Calculated properties

tetragonal Ba2NiSbN (space group P4/mmm)
functional: r²SCAN+rVV10
small-sphere absorption in water over the 400–700 nm range: 19 μm²/μm³
small-sphere absorption in water over the 700–1350 nm range: 3.9 μm²/μm³

Ba3Cu2 (space group P4/mbm)
functional: DFT-r2SCAN
small-sphere absorption in water over the 400–700 nm range: 33 μm²/μm³
small-sphere absorption in water over the 700–1350 nm range: 7.2 μm²/μm³